Within r2SCAN+rVV10, the 6-cation-layer rutile (P42/mnm) TiO2(110) slab in vacuum (2×1 cell, bare, 2 Ga on Ti sites and 1 O vacancy per 38 Å² cell, dopants in the outermost cation layer) (remark: not checked against measurements) is found to have a mean effective coordination number of Ga of 4.0, a mean bond length of Ga of 1.854 Å, a mean Bader charge of Ga of 1.91 e, a shortest distance from Ga to Ga of 2.63 Å, a shortest distance from Ga to O vacancy of 2.22 Å and a mean change in the bond vectors far from the dopants of 0.01 Å.